First-principles data

## WMoGe₂As₂ (Cm, monoclinic), temperature: 300
HSE06 results
HSE06 κ_ph(300 K) along the crystallographic c axis from the Peierls–Boltzmann equation: 18.89 W/m·K
κ_L enhancement of the isotopically pure crystal over natural abundance at 300 K in HSE06: 8.3 %

## SrCd₃O₄ (R3̄m, rhombohedral)
HSE06 results
net spin moment: 0.00 μB per atom

## stibnite-type BiSbSe₃
r2SCAN+rVV10 results
theoretical E_g: 1.06 eV

## Ca₂HfSnO₆ (R3, rhombohedral)
r²SCAN results
density ρ: 5.84 g/cm^3
energy relative to competing phases: 47 meV/atom
cohesion energy: 6.12 eV/atom

## 9R-BaRuO3 (R-3m), (10-11) surface
r²SCAN results
work function: 2.75 eV

## CaMg2Bi6 (R-3m), no spin
r2SCAN+rVV10 results
V/N: 32.0 Å³ per atom

## ZrF2 (P63/mmc)
HSE06 results
theoretical E_g: 2.44 eV

## Sc4ZrP5 (Immm)
r²SCAN results
incompressibility: 111 GPa